DFT results

Ga3Ge2 (space group P4/mbm, no. 127) by PBEsol => ΔH_f 0.15 eV atom⁻¹
SrHg2CO (space group P3m1, no. 156) by SevenNet-l3i5 (machine-learned potential) => ΔH_f -0.14 eV atom⁻¹
moissanite-6H (SiC), P63mc symmetry prior to optimization by r2SCAN (remark: doubtful: it includes the strain energy of another functional's geometry) => ΔH_f -0.36 eV atom⁻¹ [expt.: formation enthalpy = -65.2 kJ/mol (6H, 298 K)]
KLiTa2O6 (space group R32, no. 155) by PBEsol => ΔH_f -2.71 eV atom⁻¹
AgCu (space group P4/mmm) by LDA => ΔH_f 0.10 eV atom⁻¹
TiTa2CN2 (space group P-3m1) by PBEsol => ΔH_f -1.25 eV atom⁻¹
Al4B4N7P (space group Pmm2, no. 25) by MACE-MPA-0 (machine-learned potential) (remark: doubtful: it includes the strain energy of another functional's geometry) => ΔH_f -0.60 eV atom⁻¹
MgSnP2 (space group R3m) by r2SCAN => ΔH_f -0.33 eV atom⁻¹